Formula  System  Method  RMS radius of the excess-electron orbital in the fragmented anion [angstrom]
gaseous RuI2(CO)4  name: tetracarbonyldiiodoruthenium  ωB97M-V//ωB97X-D3(BJ)  2.0